Computed values

formula & symmetry & system & method & E − E(P$\bar{3}$1m order, 67% unlike pairs) [meV atom⁻¹] \\
\hline
trigonal BiCd$_{2}$AsS$_{6}$ & P$\bar{3}$1m, No. 162 & P$\bar{3}$1m chemical order, 33% hetero-pairs & GGA-PBE & 19.73 \\